GaN, N-on-Ga antisite defect, charge +1, spin 1/2, about C3v symmetry, nucleus: Ga with 4 N at 1.87 to 1.96 Å, 3.51 Å from the atom with the most spin, mean of 3 alike; PBEsol on HSE06 geometries; nuclear quadrupole coupling constant (NQCC) of gallium-69 -19.1 MHz; Voronoi atomic spin population ρ 0.004 electrons